Calculated properties

At the HSE06+D3 level, C14H10Br2 (P21/c) (at 0.5 gigapascals) shows an average electron effective mass of 2.50 m0.
According to OFR2, Co1 Ga2 O6 Sr2 (C2/m) has an average electron effective mass of 0.37 m0.
According to AK13, Fr2KGaCl6 (Fm-3m) has an average electron effective mass of 1.43 m0.
According to LDA, YOI (R-3m) has an average electron effective mass of 1.27 m0.
At the LDA level, Co1 I3 (C2/m) (uniaxial ε_[010] = +1.6%, ε⊥ = 0) (remark: doubtful) shows an average electron effective mass of 0.98 m0.
At the rev-vdW-DF2 level, Mo1 Se2 (P-6m2) (at 0.5 gigapascals) shows an average electron effective mass of 0.64 m0. Experiment gives Mo1 Se2 (P63/mmc) an electron mass of 0.8 m_e (monolayer).
At the r2SCAN level, LaAuO3 (Ama2) (remark: doubtful) shows an average electron effective mass of 2.72 m0.
At the r2SCAN level, beta-tridymite SiO2 (+0.75% [11-20]/[0001] shear strain) shows an average electron effective mass of 0.60 m0. Experimentally, SiO2 (amorphous) has an electron mass of 0.5 m_e (film, tunnelling effective mass, thermally grown thin oxide, Fowler-Nordheim tunnelling).
According to r2SCAN, C3 Ge2 In1 N1 Si1 (Pm) (in the unit cell of GaSiGe2C3N) has an average electron effective mass of 0.37 m0.
According to r2SCAN+rVV10, C14H8N2 (P21) (at 3 gigapascals) (remark: doubtful: this method may have relaxed the cell to another structure than the given one) has an average electron effective mass of 2.01 m0.
At the PBEsol level, Al3 Cu3 S5 Se1 (P31m) (in the unit cell of Sc3Cu3SeS5) shows an average electron effective mass of 0.31 m0.
At the r2SCAN level, Al2 Ba2 O5 (Immm) shows an average electron effective mass of 0.52 m0.